Computed values

At the rVV10 level, TiPdTe4 (space group P2/m, no. 10) (constrained to the TiFeTe4 lattice) shows a density of states within about 0.4 eV of the Fermi level of 0.628 states/eV per atom.

At the PBE level, SnPbSi (space group P3m1) shows a density of states within about 0.4 eV of the Fermi level of 0.303 states/eV per atom.

According to LDA, Mn7FeNi8 (space group Fmmm, no. 69) has a density of states within about 0.4 eV of the Fermi level of 0.934 states/eV per atom, a spin polarisation near the Fermi level of -42.75 % and a largest spin moment on one atom of 3.408 μB.

At the PBEsol level, InGaSeTe (space group Cm) (-1.5% biaxial strain in the (100) plane, other dimensions held) shows a density of states within about 0.4 eV of the Fermi level of 0.397 states/eV per atom, an energy relative to the unstrained cell of 5.116 meV/atom and a mean in-plane stress, positive in tension of -2.191 GPa.

At the PBEsol level, AuInTe2 (space group P-6m2) (at 2 GPa) shows a density of states within about 0.4 eV of the Fermi level of 0.453 states/eV per atom.

According to PBE+D3(BJ), Ag11CuSn4 (space group Fmm2) (+3% biaxial strain in the (010) plane) has a density of states within about 0.4 eV of the Fermi level of 0.267 states/eV per atom.

According to LDA, Co3Pt2Si10 (space group I4/mmm) has a density of states within about 0.4 eV of the Fermi level of 0.234 states/eV per atom.

At the rev-vdW-DF2 level, AlP2N3 (space group C2/m) shows a density of states within about 0.4 eV of the Fermi level of 0.154 states/eV per atom.

According to PBE, Ta9Co2S6 (space group P-62m) (+1.5% biaxial strain in the (0001) plane) has a density of states within about 0.4 eV of the Fermi level of 0.496 states/eV per atom, an energy relative to the unstrained cell of 4.526 meV/atom and a mean in-plane stress, positive in tension of 2.802 GPa.

According to r2SCAN, MoV3O8 (space group C2/m) has a density of states within about 0.4 eV of the Fermi level of 0.409 states/eV per atom, a spin polarisation near the Fermi level of 94.21 % and a largest spin moment on one atom of 1.206 μB.

At the r2SCAN level, FeNi2Te4 (space group Fd-3m, no. 227) shows a density of states within about 0.4 eV of the Fermi level of 0.569 states/eV per atom.

At the r2SCAN level, HfRu3AlN3 (space group P-6m2) (on the lattice of HfTi3AlN3) shows a density of states within about 0.4 eV of the Fermi level of 0.468 states/eV per atom.

According to AM05, MoGeSi (space group Pnma, no. 62) has a density of states within about 0.4 eV of the Fermi level of 0.122 states/eV per atom.

According to PBEsol, RuRhAl2 (space group P2/m, no. 10) (P2/m-type ordering) has a density of states within about 0.4 eV of the Fermi level of 0.368 states/eV per atom and an energy relative to the Pm order of 3.637 meV/atom.

According to LDA, YInSnMoS8 (space group I-4m2) (remark: doubtful) has a density of states within about 0.4 eV of the Fermi level of 0.208 states/eV per atom.

At the PBE level, CoAuSe4 (space group P21/c, no. 14) (-2% (001) biaxial strain) shows a density of states within about 0.4 eV of the Fermi level of 0.535 states/eV per atom, an energy relative to the unstrained cell of 6.562 meV/atom and a mean in-plane stress, positive in tension of -2.654 GPa.